Computed values

an unsupported 6-cation-layer ZrO2 (100) slab cleaved from the monoclinic P21/c phase (28 Å² surface cell, 3 H2O added to each of the top and bottom faces) was studied in r2SCAN on r2SCAN+rVV10 geometries (remark: not checked against measurements; some molecules are loosely bound and turn easily; sensitive to the arrangement of H), where its absolute value of the vacuum-level discontinuity across the film equals 0.02 eV.
Within HSE06 on r2SCAN+rVV10 geometries, anatase TiO2 (112) (bulk I41/amd, free-standing slab, 6 cation layers) (29 Å² surface cell, 4 H2O added to each of the top and bottom faces) (remark: not checked against measurements; some molecules are loosely bound and turn easily; sensitive to the arrangement of H) is found to have an absolute value of the vacuum-level discontinuity across the film of 0.00 eV and an IE shift vs. bare film (from bulk Ev, avg. of both faces) of -0.88 eV.
a free-standing (-111) film of 5 cation layers cut from monoclinic (P21/c) Hf0.5Zr0.5O2 (Hf and Zr in alternate planes, with 1 NH3 taken up on each face per 44 Å² cell) was studied in LDA on r2SCAN+rVV10 geometries (remark: not checked against measurements; sensitive to the arrangement of H), where its absolute value of the vacuum-level discontinuity across the film equals 0.00 eV.
Within r2SCAN+rVV10, a free-standing (010) film of 6 cation layers cut from monoclinic (P21/c) HfO2 (with 2 × (O replaced by NH) on each face per 26 Å² cell) (remark: not checked against measurements; sensitive to the arrangement of H) is found to have an absolute value of the vacuum-level discontinuity across the film of 0.00 eV and an IE shift vs. bare film (from bulk Ev, avg. of both faces) of -2.48 eV.